Simulation summary

We ran r2SCAN ΔSCF on r2SCAN+rVV10 geometries on a surface Ni atom (bonded to 6 Al and 4 Ni, and to Ge of the adsorbate; 0.1 Å below the adsorbate-free surface's top heavy atom) beside reacted GeCl4 (split into Cl3Ge (on Al and Ni) and Cl (on Al and Ni)) on bare NiAl(110) (coverage 1.08 per nm²) (remark: its lab check passed, but had no case like this; other products may be lower) and found that its core-level Ni 2p3/2 binding energy (from the Fermi level, calibrated to one measured line) is 853.35 eV, its core-level Ni 2p3/2 binding-energy shift (relative to the substrate's own line) is 0.48 eV, its initial-state part of the Ni 2p3/2 shift (relative to the substrate's own line) is 0.48 eV and its final-state (screening) part of the Ni 2p3/2 shift (relative to the substrate's own line) is 0.00 eV.

When a surface Ni atom (bonded to 4 Si, and to S of the adsorbate; 0.2 Å above the adsorbate-free surface's top heavy atom) beside intact adsorbed EtSH on bare NiSi(010), in the setting Pnma, whose b is the shortest axis (coverage 0.89 per nm²) is calculated with RPBE ΔSCF on r2SCAN+rVV10 geometries (remark: its lab check passed, but had no case like this; the thin slab distorts; the surface is metastable, as it has a lower form; its calibration, in a metal, may not carry over; at best metastable, as a reacted form is lower), the core-level Ni 2p3/2 binding energy (from the Fermi level, calibrated to one measured line) is 853.05 eV.